FeSi(110) surface (space group Pm3̄m, #221), 13.5 Å thick layer; DFT (LDA); theoretical bandgap: 0.00 eV; vs experiment: bulk FeSi (B20, P213): band gap 0.05 eV (at low temperature, approximate)
CaPtGe (space group Imm2, #44); DFT-r2SCAN; ΔHf: -0.98 eV/atom
ordered Zn₀.₅Cd₀.₅SnO₃ (space group R3, #146); PBEsol+D3; ΔHf: -1.60 eV/atom
MgTi₂Pt₂ (space group P4/mbm, #127), Mg_{Ti} (q = 0) center, pure-element reservoirs, 30-atom supercell; MACE-MPA-0 (machine-learned potential); formation energy: 0.15 eV
Pd₆SiSb₂ (space group P31m, #157), Pb_{Sb} center, 1 out of 12; rMS-RPBEl (remark: doubtful: it includes the strain energy of another functional's geometry); substitutional energy: 0.46 eV
Sc₂S₃ (space group Fddd, #70), Ni_{Sc} center (site 2 of 2), 1 out of 16; DFT-r2SCAN; M_tot per cell: 1 μB; maximum site-projected spin moment: 0.939 μB
YIrGa (space group Pnma), (001) surface, 15.4 Å film; HSE03; theoretical bandgap: 0.00 eV
BaMg₂Ag₂Ga₂ (space group R3̄m, #166), In_{Ga} center, 1 out of 8; DFT-HSE06; density of states N(E) averaged over approximately EF ± 0.4 eV: 0.438 states/eV per atom